F6 Hg1 Ni1 Zn1 (P-31c) | r2SCAN+U | shear modulus G 23.0 GPa | Young's modulus (Y) 63.7 GPa | Poisson ratio 0.38 | mass per unit volume 6.21 g/cm^3 | bulk modulus of elasticity 85.9 GPa | A^U 0.64
Co1 Si1 Ta1 (P2_1/m) | DFT-r2SCAN | CIE 1976 lightness 78 | CIELAB a* 0.00 | b* coordinate in CIELAB colour space 2 | colour coordinate C* (CIELAB) 2
Ba6ON2F3 (C2/m) | DFT-r2SCAN | E_f -2.27 eV per atom
Zr2CuB2 (Cmmm) | DFT-r2SCAN | CIE 1976 lightness 69 | CIELAB a* 4 | b* coordinate in CIELAB colour space -1 | colour coordinate C* (CIELAB) 4